DFT results

DD-PBE0 on HSE06 geometries gives the Ta–C complex (Ta_{Hf}–C_{O}) in m-HfO2 (charge -2, spin 1/2, on the O site with 4 Hf at a mean 2.20 Å, about C1 symmetry, nucleus: Hf with 7 O at 2.05 to 2.27 Å, 3.4 Å from the atom with the most spin) (remark: hardly checked against measurements for such a metal; the isotropic part lacks core polarization) an A_iso(¹⁷⁷Hf) of 8.75 MHz and a ¹⁷⁷Hf dipolar HFC A_dip (A∥ = A_iso + 2A_dip) of -0.30 MHz.
r2SCAN+rVV10 predicts that the reaction Zn-O + H2 → Zn-H + H-O of one molecule with one Zn-O bond in a-InGaZnO4 (one site picked for a low TS, d(Zn–O) = 2.05 Å, CN(attacked Zn) = 4 O, CN(leaving O) = 2 Ga + 2 Zn, angles to the bond at O = 99°, 113°, 126°) (remark: a learned potential made the glass) has a change in zero-point energy on forming the prereaction complex from the gas-phase molecule and the empty glass of 0.11 eV.
r2SCAN predicts that an In atom (bonded to 6 O at 2.15 to 2.35 Å) in amorphous InZnO_x (In/Zn = 5/1) (defect-free, melt-quenched sample 3) (remark: such values missed their lab check, which had only other elements; a learned potential made the glass) has a ¹¹⁵In nuclear quadrupole coupling constant (C_Q) of 106 MHz and a ηQ of 0.39.
PBEsol on r2SCAN geometries predicts that vacancy-mediated migration of Ru in HfC [Fm-3m, #225] (substituting for Hf, as a complex with a vacant Hf site) (remark: not checked against measurements) has a solute–vacancy binding enthalpy at 0 K (positive when the pair is bound) of 1.19 eV.
r2SCAN gives interstitially incorporated K in amorphous Ru70Ta30 (relaxed from the largest voids, site-averaged) (remark: a learned potential made the glass) an electrons lost by K at its resting site (Bader analysis) of 0.53 e, a K Bader volume at the local minimum of 13.4 Å^3, a K magnetic moment at the energy minimum of 0 μ_B and a distance from K to its nearest neighbor at rest of 2.69 Å.
RPBE//r2SCAN+rVV10 gives the removal of one surface atom as Zr(g) on ZrN(100) surface carrying 2.4 adsorbed oxygen atoms per nm², with no adsorbates beforehand (surface unit cell of 0.84 nm²) (remark: not checked against measurements; a rebuilt layer, which a real surface needn't reach; an upper bound) a minimum removal energy over the sites sampled, any ligands coming from the surface of 7.84 eV.
DD-PBE0 + transition-state theory with r2SCAN prefactors predicts that an O vacancy occupied by a single H atom in amorphous Al-Sn-Zn-O (Al:Sn:Zn = 1:2:4) (average over sites) (remark: a learned potential made the glass; not checked against measurements) has a common logarithm of the jump frequency in s⁻¹, lowest-barrier step from H on a metal to a hydroxyl group, charge +1, 100 °C of -2.8, a common logarithm of the jump frequency in s⁻¹, lowest-barrier step from H on a metal to a hydroxyl group, charge +1, 250 °C of 1.9 and a common logarithm of the jump frequency in s⁻¹, lowest-barrier step from H on a metal to a hydroxyl group, charge +1, 400 °C of 4.5.
RPBE on r2SCAN geometries gives interstitially incorporated Al in amorphous NbN (relaxed from the largest voids, site-averaged) (remark: the same calculation in r2SCAN missed its lab check; a learned potential made the glass; an estimate, as the glass settled further at some sites; the glass settled further at some sites; single hops understate the barrier to diffusion) a saddle-point solution energy of the lowest-barrier hop vs. bulk Al of 1.62 eV.
PBEsol ΔSCF on r2SCAN+rVV10 geometries gives a surface Si atom (bonded to O and 2 C, and to O of the adsorbate; 1.7 Å below the adsorbate-free surface's top heavy atom) beside reacted atomic O (turned into CH3O (with CH3 from the slab, on Si)) on amorphous SiO2 (OSiMe3: 2.1 nm⁻², OH: 2.1 nm⁻²) (adsorption density 0.69 nm⁻²) (remark: its lab check passed, but had no case like this; one small patch, and a learned potential made the glass; the surface is metastable, as it has a lower form; other products may be lower) a Si 2p3/2 BE (vs. E_vac of the adsorbate-free surface, one-point calibration to experiment) of 106.18 eV and a Si 2p3/2 CLS relative to the substrate component of -1.94 eV.
r2SCAN gives C migration by the interstitial mechanism in W [Pm-3n] (at the highest saddle for diffusion in three dimensions, C next to 5 W) a Bader charge on C of -1.45 e and a V_Bader(C) of 9.1 Å^3.
r2SCAN gives an O atom (neighbours Zn at 1.97 Å (which has 4 O), Zn at 2.03 Å (4 O), Zn at 2.03 Å (4 O), Zn at 2.12 Å (4 O); 2.58 Å from the defect) at interstitial H (charge -1; as H on metal; nearest metals Zn at 1.5 Å, Zn at 2.0 Å, Zn at 2.7 Å, Zn at 2.8 Å and Zn at 3.0 Å) in amorphous GaZnO_x (Ga/Zn = 1/5) (remark: not checked against measurements; a learned potential made the glass; usually not the lowest form at this charge; without the cell's charged background, about 0.2 eV higher per unit of positive charge; with the core hole its sign may differ) an initial-state contribution to the O 1s binding energy shift from the average over O atoms in the defect-free film of -0.41 eV and an initial-state O 1s core-level shift (CLS) from the same atom's binding energy in the pristine structure of -0.79 eV.
ωB97X-D3(BJ) gives the transition state of the gas-phase protolysis Ru(C2H5)Cp(CO)2 + CH3SH → Ru(CH3S)Cp(CO)2 + C2H6 (singlet pathway) a modulus of the imaginary frequency ω‡ of 942 cm-1, a r_Ru–H (extra reactant–reactant bond) of 1.91 Å, a MBO of the extra Ru–H bond between the two reactants of 0.19 and a sum of Hirshfeld charges on the atoms of the first reactant of 0.46 e.
HSE06 gives the vacancy–Ge complex (V_{Al}–Ge_{Al}) in 2H-AlN (charge +1, spin 3/2, about Cs symmetry, nucleus: N with 3 Al at 1.88 Å, 3.48 Å from the atom with the most spin) a nitrogen-14 hyperfine interaction tensor eigenvalue closest to zero of -3.38 MHz, a ¹⁴N HFC principal value Aii (second largest in magnitude) of -3.41 MHz, a principal ¹⁴N hyperfine coupling constant of largest magnitude of 33.2 MHz and a core polarisation term of the ¹⁴N isotropic HFCC of -12.2 MHz.
PBEsol ΔSCF on r2SCAN+rVV10 geometries gives a surface Ge atom (bonded to 3 Ge, and to C of the adsorbate; 0.4 Å below the adsorbate-free surface's top heavy atom) beside reacted AlEt3 (split into C4H10Al (on Ge) and C2H5 (on Ge)) on bare (100)-oriented germanium surface with asymmetric dimers in a primitive (2×2) pattern (adsorption density 0.78 nm⁻²) (remark: its lab check passed, but had no case like this; a 3p hole stands in for the 3d one; other products may be lower) a Ge 3d5/2 BE (vs. E_vac of the adsorbate-free surface, one-point calibration to experiment) of 33.74 eV and a Ge 3d5/2 CLS relative to the substrate component of -0.08 eV.
r2SCAN gives an In atom (bonded to 5 O; 2.93 Å from the defect) at an O vacancy (charge +2; the missing O was bonded to 1 In and 2 Ga; nearest metals Ga at 2.1 Å, Ga at 2.2 Å, In at 2.9 Å, In at 3.3 Å and Ga at 3.4 Å) in amorphous InGaO_x (In/Ga = 1/2) (remark: such values missed their lab check, which had only other elements; a learned potential made the glass) a ¹¹⁵In nuclear quadrupole coupling constant (C_Q) of -489 MHz and a ηQ of 0.16.
r2SCAN on HSE06 geometries gives an interstitial W atom in zinc blende SiGe (an ordered alloy, charge +1, spin 1/2, about C3v symmetry, nucleus: Si with 4 Ge at 2.39 to 2.41 Å, 4.6 Å from the atom with the most spin, mean of 6 alike) (remark: sensitive to the k-mesh) a spin-up minus spin-down electron count in the atom's Voronoi cell of 0.002 electrons.